Calculated properties

transition-state theory on optB88-vdW//r2SCAN+rVV10 run on methylated amorphous SiO2 with 2.8 × 10¹⁴ Si-CH3/cm² and 1.4 × 10¹⁴ OH/cm² (SiOCH model), bis(ethylcyclopentadienyl)ruthenium adsorbed on a full inhibitor layer of butanoic acid (bound by nPrCOOH + OH* → C4H7O2* + H2O; 0.7 per nm²), surface cell area 1.45 nm², p = 10 Pa (remark: not checked against measurements; one patch of a glass that a learned potential made; the slab may have a lower form; with estimated vibrations) finished: log10(equilibrium coverage) of the molecularly adsorbed species at 250 °C, as a fraction of sites and with reactions neglected = -6.4